PW91 run on aluminum sulfide Al2S3 [R-3c], (10-10) face, 5.2 Å film finished: electron affinity (EA) = 3.73 eV
MACE-MPA-0 (machine-learned potential) run on tantalum niobium carbide TaNbC2 [R-3m], neutral Ta antisite on the Nb site (Ta_Nb), 28-atom cell, from the pure elements finished: E_f = -0.19 eV
PBE run on (110)-oriented rock salt CdS surface, 9.5 Å film (remark: doubtful: it includes the strain energy of another functional's geometry) finished: specific surface energy = 0.59 J/m^2
r2SCAN run on zirconium titanium nitride ZrTi2N3 [P-3m1], Zr-site Nb (Nb_Zr), 11.1% Nb finished: unit-cell edge length a = 3.078 Å, lattice parameter c = 7.555 Å, average nearest-neighbor distance at the 6-coordinate dopant site = 2.258 Å, volumetric strain based on volume per atom = -0.457 %
PBE run on B20 NiSi [P213], (001) surface, 9.0 Å film finished: mean nearest-neighbour distance = 2.334 Å, film thickness measured between the outermost atomic centers = 7.725 Å, separation of the closest pair of atoms = 2.282 Å
LDA run on sodium lithium sulfide NaLiS2 [C2/m], (010) face, 4.6 Å film finished: electron affinity (EA) = 3.46 eV
PBE run on iron cobalt boride FeCoB [Fmmm], (110) face, 5.3 Å film finished: D(E) averaged from about 0.2 eV below to about 0.2 eV above E_F = 0.840 states/eV per atom, spin polarization around the Fermi energy = -46.79 %, maximum atom-resolved spin moment = 2.907 Bohr magnetons
r2SCAN run on D022 Al3Nb finished: formation energy from the elements = -0.49 eV/atom
r2SCAN run on CNTiW [P3m1], Ti-site Zr (Zr_Ti), 11.1% Zr finished: D(E) averaged from about 0.4 eV below to about 0.4 eV above E_F = 0.297 states/eV per atom, spin polarization around the Fermi energy = -10.82 %, maximum atom-resolved spin moment = 0.692 Bohr magnetons
PW91 run on (0001)-oriented α-Ti surface, 13.8 Å film (remark: doubtful: it includes the strain energy of another functional's geometry) finished: specific surface energy = 2.10 J/m^2; vs experimental value: Ti (P63/mmc): mean surface energy = 1.7 J/m²
r2SCAN+D3(BJ) run on magnesium lead oxide MgPbO2 [P4mm], neutral Pb vacancy (V_Pb), 32-atom cell, from the pure elements (remark: doubtful: it includes the strain energy of another functional's geometry) finished: E_f = 3.34 eV
r2SCAN run on Mg2SnS3 [P-3m1], Br substituting for S (next to 3 Mg and 3 Sn), 1 in 27 finished: maximum atom-resolved spin moment = 0.071 Bohr magnetons